crystal & space group & case & theory & remark & surface energy [J/m²] & experiment \\
\hline
copper magnesium aluminum telluride CuMg$_{3}$AlTe$_{5}$ & P2$_{1}$, No. 4 & (101) facet & r²SCAN+rVV10 & - & 0.39 & - \\
indium gallium arsenide In$_{3}$Ga$_{2}$As$_{5}$ & R3m, No. 160 & (10-11) facet & r²SCAN+rVV10 & - & 0.90 & - \\
intermetallic Ca$_{4}$IrGa$_{12}$ (321) & Im-3m, No. 229 & - & r2SCAN & - & 0.83 & - \\
lanthanum niobium oxide LaNbO$_{4}$ & C2/c, No. 15 & (010) facet & r²SCAN+rVV10 & - & 0.85 & - \\
Heusler Cu$_{2}$TiAl (331) & - & - & r2SCAN & - & 2.06 & - \\
alpha-B$_{2}$O$_{3}$ (10-10) & P3$_{1}$21, No. 152 & - & r2SCAN & - & 0.63 & B2O3 (phase not stated): mean surface energy 0.096 J/m² (solid) \\
lanthanum zinc nitride LaZn$_{3}$N$_{3}$ & P6$_{3}$/mmc, No. 194 & (20-21) facet & r2SCAN & may be polar & 1.08 & - \\
lanthanum ruthenium germanide La$_{2}$Ru$_{3}$Ge$_{5}$ & Ibam, No. 72 & (011) facet & r2SCAN & - & 1.34 & - \\